Calculated properties

Calculations on C₈H₂Cl₄O₄ (space group C2/m, #12) (at 1.5 GPa) with rVV10 (remark: doubtful: two programs disagree under rVV10) yield a hole effective mass (harmonic mean over directions) of 4.121 m_e.